Calculated properties

At the LAK on r²SCAN geometries level, a Zn atom (bonded to 5 O; 3.81 Å from the defect) at interstitial H (charge +1; as a hydroxyl; nearest metals Zn at 2.3 Å, Zn at 2.5 Å, In at 2.5 Å, In at 2.6 Å and In at 2.8 Å) in amorphous InGaZnO4 (remark: such values missed their lab check; a learned potential made the glass) shows a ⁶⁷Zn quadrupolar coupling constant C_Q of -22.8 MHz.